First-principles data

Calculations on the reaction Ru(C6H6)(chd)* → Ru(chd)* + C6H6* on Ru(0001) precovered with 5.0 O per nm² (1.59 nm² cell, chd: 1,3-cyclohexadiene) with optB88-vdW//rev-vdW-DF2 (remark: the same calculation in rev-vdW-DF2 missed its lab check on clean surfaces' barriers; any barrier to entering the layer is left out; DFT didn't follow the whole path; the saddle is mainly another motion than the bond's breaking) yield an E_TS − E(gas-phase reactant) of -0.38 eV.

With r²SCAN+rVV10//rev-vdW-DF2, we obtain for the reaction MoO2Br2* → MoOBr2* + O* on Mo(110) precovered with 10.7 O per nm² (1.12 nm² cell) (remark: the same calculation in rev-vdW-DF2 missed its lab check on clean surfaces' barriers; the layer has a lower arrangement that the search missed; the saddle has no imaginary mode on a rigid slab; the layer rearranges into a higher form than its reference, and a lower one may exist; an earlier saddle may be higher) an E_TS − E(gas-phase reactant) of -2.75 eV and a change in transition-state energy from the clean surface, with both energies relative to the gas of 2.96 eV.

With r²SCAN+rVV10//rev-vdW-DF2, we obtain for the reaction Rh(acac)(CO)2* → Rh(acac)(CO)* + CO* on Rh(111) precovered with 23.5 B per nm² (1.57 nm² cell, acac: acetylacetonate) (remark: the same calculation in rev-vdW-DF2 missed its lab check on clean surfaces' barriers; the layer has a lower arrangement that the search missed; the surface itself rearranges; the search may have missed a lower arrangement of the layer; only an estimate, as no saddle converged; the slab's lower magnetic state isn't used) an E_TS − E(gas-phase reactant) of -2.88 eV and a change in transition-state energy from the clean surface, with both energies relative to the gas of 0.83 eV.

With RPBE//rev-vdW-DF2, we obtain for the reaction HCOOH* → CHOH* + O* on Ir(111) precovered with 11.6 F per nm² (1.03 nm² cell) (remark: any barrier to entering the layer is left out) an E_TS − E(gas-phase reactant) of 1.25 eV.